1. baddeleyite-type hafnium oxide, (F_O + Si_Hf) complex, charge 0, spin 1/2, on the O site with 3 Hf at a mean 2.08 Å, about C1 symmetry, nucleus: O with 3 Hf at 2.09 to 2.16 Å, 2.49 Å from the atom with the most spin: PBEsol on HSE06 geometries (remark: the sign means little, as η is near 1) quadrupolar coupling constant χ of oxygen-17 0.31 MHz
2. α-alumina (space group R-3c, no. 167), Au_Al, charge -1, spin 1/2, about C1 symmetry, nucleus: O with 3 Al at 1.80 to 1.94 Å and 1 Au at 2.05 Å, 2.05 Å from the atom with the most spin: DD-PBE0 on HSE06 geometries (remark: the sign means little, as η is near 1) quadrupolar coupling constant χ of oxygen-17 2.73 MHz
3. ordered Hf0.5Zr0.5O2 (space group Pc, no. 7), (La_Zr + W_Hf) complex, polar orthorhombic phase, Hf and Zr in alternate (001) planes, charge -3, spin 1, about C1 symmetry, nucleus: O with 1 Hf at 2.06 Å, 1 W at 2.11 Å, 1 Zr at 2.12 Å and 1 La at 2.65 Å, 2.11 Å from the atom with the most spin: r2SCAN on HSE06 geometries quadrupolar coupling constant χ of oxygen-17 -2.41 MHz, Voronoi spin population of the atom 0.082 electrons